First-principles data

crystal	symmetry	system	method	remark	result
Si0.5Ge0.5(100)-(2×1), with one H on each dimer atom	-	band of the Si-H stretch of SiH bonded to two Ge and Si (mixed with the Si-H stretch of SiH bonded to three Ge; 2 modes per cell) at the reacting site before the step Si-H* + Hf(NMe2)4 → Si-Hf(NMe2)3* + HNMe2, 1.2 nm² cell	rev-vdW-DF2	one random arrangement of the alloy	average length of the stretching bonds 1.505 Å
elementary step CCCHCC* → CHCC* + C2* on θ-CuAl₂(001) with Al termination	-	-	rev-vdW-DF2	not checked against measurements; the surface itself rearranges	reaction energy E_rxn, non-interacting separate adsorbates 0.00 eV
CrO₂Cl₂ + CH₃OH → CrO(CH₃O)(OH)Cl₂ (addition, gas phase)	-	-	transition-state theory with Eckart tunneling on r2SCAN-D4//ωB97X-D3(BJ)	not checked against measurements; may be far slower at low pressure	log₁₀[k∞(100 °C)/(cm³ molec⁻¹ s⁻¹)] -28.1; log₁₀[k∞(200 °C)/(cm³ molec⁻¹ s⁻¹)] -25.3; log₁₀[k∞(300 °C)/(cm³ molec⁻¹ s⁻¹)] -23.4; log₁₀[k∞(400 °C)/(cm³ molec⁻¹ s⁻¹)] -22.1
interstitial H in amorphous InGaZnO4 of low density (5.53 g/cm³)	-	168-atom sample no. 5, Fermi level at the conduction band minimum, against ½H2	HSE06	a learned potential made the glass; not checked against measurements; includes a lasting rearrangement of the glass	minimum E_form over sites (q = -1, hydroxyl next to 2 trapped electrons) -0.47 eV
CuAu-ordered GaAlAs2	P-4m2	interstitial Cu, an ordered alloy	r2SCAN with HSE06 band edges	a lower state may be missing; less sure for a partly filled d or f shell; may be too deep; only probably shallow	(1+/0) CTL above the VBM 1.74 eV; (1+/0) CTL below the CBM 0.11 eV
wurtzite ZnO(0001) capacitor with short-circuited Pd(111) electrodes	-	film thickness 8 cation planes, face-centered cubic palladium strained in-plane to match the film, atomically sharp interfaces, single-domain state	RPBE on r2SCAN+rVV10 geometries	not checked against measurements; sensitive to spin; a band edge is near the Fermi level in r2SCAN+rVV10, so carriers may spill into the film	through-thickness electric field in the film (positive along P, negative against it) 0.8 MV/cm
SiO₂ (amorphous, surface OH: 4.1 nm⁻²)	-	band of the O-H stretch of hydrogen-bonded OH bonded to Si (the 2nd highest in wavenumber of 3 such; one mode per cell) at the reacting site after the step O-H* + SiMe2(NMe2)2 → O-SiMe(NMe2)2* + CH4, 1.5 nm² per periodic cell	rev-vdW-DF2	such values missed their lab check in r2SCAN+rVV10; one small patch, and a learned potential made the glass; the product may have lower forms	vibrational frequency in the harmonic approximation 3189 cm⁻¹
P21/c monoclinic phase of Hf₀.₅Zr₀.₅O₂ with Ti dopants occupying 12.5% of cation sites	-	+2% biaxial strain relative to the polar phase's (001) plane, lowest-energy orientation for this phase, one Hf₁₄Zr₁₄Ti₄O₆₄ SQS cell	r2SCAN	not checked against measurements	shortest pseudocubic lattice parameter 5.103 Å; intermediate pseudocubic lattice parameter 5.109 Å; longest pseudocubic lattice constant 5.371 Å